Computed values

Crystal, Symmetry, Method, Result, expt.
FePd2Cd, "I4/mmm, No. 139", r2SCAN, mass density 10.27 g/cm^3; decomposition energy (negative if stable) 85 meV atom⁻¹; cohesive energy E_c 3.69 eV/atom; DOS at the Fermi level 0.56 per eV per atom, -
Fe2TiO6, "P3, No. 143", r2SCAN, mass density 4.83 g/cm^3; decomposition energy (negative if stable) 84 meV atom⁻¹; cohesive energy E_c 5.42 eV/atom, -
Ni7B3, P63mc, r2SCAN, mass density 8.23 g/cm^3; decomposition energy (negative if stable) 15 meV atom⁻¹; cohesive energy E_c 5.37 eV/atom; DOS at the Fermi level 0.48 per eV per atom, -
ScTiGe2, Amm2, r2SCAN, mass density 5.66 g/cm^3; decomposition energy (negative if stable) 63 meV atom⁻¹; cohesive energy E_c 4.85 eV/atom; DOS at the Fermi level 0.42 per eV per atom, -
NaTiH4, "P-6, No. 174", r2SCAN, mass density 2.55 g/cm^3; decomposition energy (negative if stable) 73 meV atom⁻¹; cohesive energy E_c 2.81 eV/atom; DOS at the Fermi level 0.21 per eV per atom, -
ordered TiNI0.5Br0.5, "Pmmn, No. 59", r2SCAN, mass density 4.50 g/cm^3; decomposition energy (negative if stable) 6 meV atom⁻¹; DOS at the Fermi level 0.056 per eV per atom, -
NiCoO(AsO4), "C2/c, No. 15", r2SCAN+U, mass density 5.06 g/cm^3, -
MgCoGa2, "P21/c, No. 14", PBE, mass density 6.01 g/cm^3; cohesive energy E_c 3.22 eV/atom; DOS at the Fermi level 0.22 per eV per atom, -
KAgV2O6, "C2/c, No. 15", r2SCAN, mass density 3.81 g/cm^3; decomposition energy (negative if stable) -9 meV atom⁻¹; cohesive energy E_c 5.22 eV/atom, -
Lu3Pt2CuIn3, "P-62m, No. 189", r2SCAN, mass density 12.04 g/cm^3; decomposition energy (negative if stable) -39 meV atom⁻¹; cohesive energy E_c 4.85 eV/atom; DOS at the Fermi level 0.46 per eV per atom, -
LiV5O8, "Pmna, No. 53", r2SCAN, mass density 4.47 g/cm^3; decomposition energy (negative if stable) 55 meV atom⁻¹; cohesive energy E_c 5.98 eV/atom, -
Zn6Sb5, "R-3c, No. 167", r2SCAN+rVV10, mass density 6.46 g/cm^3; decomposition energy (negative if stable) 33 meV atom⁻¹; cohesive energy E_c 2.21 eV/atom; DOS at the Fermi level 0.37 per eV per atom, -
BaPd3Pb2, "P6/mmm, No. 191", r2SCAN, mass density 10.02 g/cm^3; decomposition energy (negative if stable) 40 meV atom⁻¹; cohesive energy E_c 3.79 eV/atom; DOS at the Fermi level 0.49 per eV per atom, -
Mn12Zn3InC4, Im-3m, PBE, mass density 7.20 g/cm^3; decomposition energy (negative if stable) 63 meV atom⁻¹; cohesive energy E_c 4.20 eV/atom; DOS at the Fermi level 0.63 per eV per atom, -
KBH4, "F-43m, No. 216", r2SCAN, mass density 1.07 g/cm^3; decomposition energy (negative if stable) 22 meV atom⁻¹; cohesive energy E_c 3.16 eV/atom, density 1.178 g/cm³ (cubic)
B2H5Cl, "P21/m, No. 11", r2SCAN+D4, mass density 1.11 g/cm^3; decomposition energy (negative if stable) -2 meV atom⁻¹, -
B1 YAs, -, r2SCAN, mass density 5.51 g/cm^3; cohesive energy E_c 5.31 eV/atom; DOS at the Fermi level 0.08 per eV per atom, "density 5.59 g/cm³ (cubic), cohesive energy 1043 kJ/mol, or 5.405 eV per atom (heats of formation)"
Ba2AmZrO6, "P4/mmm, No. 123", r2SCAN, mass density 7.35 g/cm^3; decomposition energy (negative if stable) 38 meV atom⁻¹; cohesive energy E_c 6.21 eV/atom, -
Ti2Ta3Ir3, "P63/mcm, No. 193", r2SCAN, mass density 15.38 g/cm^3; decomposition energy (negative if stable) 105 meV atom⁻¹; cohesive energy E_c 7.47 eV/atom; DOS at the Fermi level 0.61 per eV per atom, -
HfCoP, "Pnma, No. 62", PBE, mass density 10.89 g/cm^3; cohesive energy E_c 6.09 eV/atom; DOS at the Fermi level 0.12 per eV per atom, -
K2C2O5, Imm2, r2SCAN, mass density 2.21 g/cm^3; decomposition energy (negative if stable) 22 meV atom⁻¹; cohesive energy E_c 5.17 eV/atom, -
RbV3O6, "P-1, No. 2", r2SCAN+U, mass density 3.68 g/cm^3; decomposition energy (negative if stable) 52 meV atom⁻¹, -
NaSbO2(OH)2, P21212, r2SCAN+rVV10, mass density 4.45 g/cm^3; decomposition energy (negative if stable) 6 meV atom⁻¹; cohesive energy E_c 4.04 eV/atom, -
KCuS, "P4/nmm, No. 129", r2SCAN, mass density 3.67 g/cm^3; cohesive energy E_c 3.31 eV/atom, -